formula & symmetry & method & remark & magnetic moment [μB per atom] \\
\hline
Ni2Cu3Bi3 & P4/mmm & r2SCAN+rVV10 & - & 0.00 \\
rhombohedral CuIn2N5Si2 & R-3m & DFT (r2SCAN) & - & 0.00 \\
orthorhombic As2Cs2Si & Ibam & DFT (r2SCAN) & - & 0.00 \\
monoclinic CuO7TaW & C2/m & r2SCAN+rVV10 & the magnetic order is undecided & 0.19 \\
VSCl & F-43m & r2SCAN+rVV10 & the magnetic order is undecided & 0.00 \\
TaNbO4 & Pc & DFT (r2SCAN) & - & 0.00 \\
Y2MgSiO6 & P21/c & r2SCAN+U & - & 0.00 \\
tetragonal Co2Pd13Sc3Ti2 & P4/mmm & DFT (r2SCAN) & the magnetic order is undecided & 0.17 \\
orthorhombic Au2O5Ru & Pnnm & DFT (r2SCAN) & - & 0.00 \\
La2O7Zr2 pyrochlore & - & DFT (r2SCAN) & - & 0.00 \\
YAuRu2O6 & Cm & DFT (r2SCAN) & the magnetic order is undecided & 0.07 \\
trigonal CGaTa & P3m1 & DFT (r2SCAN) & - & 0.00 \\